DFT results

Ru₅TaZr₄ [P4/mmm] was studied in DFT (r2SCAN), where its mean interband ε2 from 800 to 2500 nm equals 32.